Simulation summary

Within r2SCAN+rVV10, Na6BeO4 (P63mc) is found to have a net spin moment of 0.00 μB per atom.